Simulation summary

According to DFT (PBEsol), Zn₂SiSe₄ [#227] (remark: without LO-TO splitting) has a highest zone-center phonon of 345 cm-1.
At the DFT (PBEsol) level, SnCd₄SiO₈ [#10] (remark: without LO-TO splitting) shows a highest zone-center phonon of 762 cm-1.
At the Stillinger-Weber (force field) level, HgZn2S2Se [P3m1] (remark: without LO-TO splitting) shows a highest zone-center phonon of 452 cm-1.
At the HSE06 hybrid DFT level, ScTa2Sn4 [I4/mmm] (remark: without LO-TO splitting) shows a highest zone-center phonon of 203 cm-1.
According to DFT (PBEsol), PbGa₂CdAs₄ [#121] (remark: without LO-TO splitting) has a highest zone-center phonon of 240 cm-1.
At the MACE-MPA-0 (machine-learned potential) level, CdAuAgSiS₄ [#82] (remark: without LO-TO splitting) shows a highest zone-center phonon of 448 cm-1.
At the SevenNet-l3i5 (machine-learned potential) level, ReUB₃ [#194] (+3.6% biaxial strain in the (0001) plane, other dimensions held) (remark: without LO-TO splitting) shows a highest zone-center phonon of 722 cm-1.
At the r2SCAN meta-GGA level, BaPb5 [P6/mmm] (on the lattice of BaSn5) (remark: without LO-TO splitting) shows a highest zone-center phonon of 113 cm-1.
At the MACE-MPA-0 (machine-learned potential) level, Ag₂NiY₃ [#123] (remark: without LO-TO splitting) shows a highest zone-center phonon of 144 cm-1.
At the HSE06 hybrid DFT level, CuLa₃N₃ [#123] (remark: without LO-TO splitting) shows a highest zone-center phonon of 598 cm-1.
At the PET-MAD-S 1.6 (machine-learned potential) level, MgSn3C [Pm-3m] (remark: without LO-TO splitting) shows a highest zone-center phonon of 248 cm-1.
According to rVV10, C14H24N2NiO15P4 [C2/c] (remark: without LO-TO splitting) has a highest zone-center phonon of 3300 cm-1.
According to PET-OMat-S (machine-learned potential), Pt₄MgCa₂Ge₃ [#115] (remark: without LO-TO splitting) has a highest zone-center phonon of 279 cm-1.
According to DFT (PBEsol), V2FeIr3 [Cmmm] (remark: without LO-TO splitting) has a highest zone-center phonon of 246 cm-1.
At the DFT (PBEsol) level, MgB₂Se₄ [#87] (remark: without LO-TO splitting) shows a highest zone-center phonon of 707 cm-1.
According to SevenNet-0 (machine-learned potential), NiCo₂ [#12] (remark: without LO-TO splitting) has a highest zone-center phonon of 260 cm-1.
At the PET-MAD-S 1.6 (machine-learned potential) level, Al₇Au₂Y₃ [#166] (remark: without LO-TO splitting) shows a highest zone-center phonon of 375 cm-1.
At the MACE-MPA-0 (machine-learned potential) level, lithium metagermanate [#44] (remark: without LO-TO splitting) shows a highest zone-center phonon of 731 cm-1.
According to MACE-MPA-0 (machine-learned potential), CsGeO6Cl [P312] (remark: without LO-TO splitting) has a highest zone-center phonon of 716 cm-1.
According to DFT (PBEsol), TiNi2Zn3 [P4/mmm] (remark: without LO-TO splitting) has a highest zone-center phonon of 262 cm-1.
According to MACE-MPA-0 (machine-learned potential), BaPbTa2S6 [P4/mmm] (remark: without LO-TO splitting) has a highest zone-center phonon of 385 cm-1.
According to r2SCAN meta-GGA, In₂PdNi₅ [#139] (remark: without LO-TO splitting) has a highest zone-center phonon of 268 cm-1.
At the MACE-MPA-0 (machine-learned potential) level, SrP₂PtO₆ [#166] (remark: without LO-TO splitting) shows a highest zone-center phonon of 797 cm-1.
At the DFT (PBEsol) level, Mo₅Ta₂ [#166] (remark: without LO-TO splitting) shows a highest zone-center phonon of 245 cm-1.
At the PET-MAD-S 1.6 (machine-learned potential) level, Be₅Cd₃Te₈ [#160] (remark: without LO-TO splitting) shows a highest zone-center phonon of 483 cm-1.
According to DFT (PBEsol), ZnAg₂SiS₄ [#82] (remark: without LO-TO splitting) has a highest zone-center phonon of 486 cm-1.
At the DFT (PBEsol) level, LiSbF6 [Fm-3m] (remark: without LO-TO splitting) shows a highest zone-center phonon of 654 cm-1.
According to PET-OMat-S (machine-learned potential), SnNi₅Mg [#123] (remark: without LO-TO splitting) has a highest zone-center phonon of 354 cm-1.
At the DFT (PBEsol) level, NbV2Ge2Si4 [Fmm2] (remark: without LO-TO splitting) shows a highest zone-center phonon of 364 cm-1.
According to rev-vdW-DF2, GeSb₄Se₇ [#164] (remark: without LO-TO splitting) has a highest zone-center phonon of 203 cm-1.
At the SevenNet-0 (machine-learned potential) level, CoNi₇ [#166] (remark: without LO-TO splitting) shows a highest zone-center phonon of 272 cm-1.
At the DFT (PBEsol) level, rhenium trioxide [#191] (remark: without LO-TO splitting) shows a highest zone-center phonon of 863 cm-1.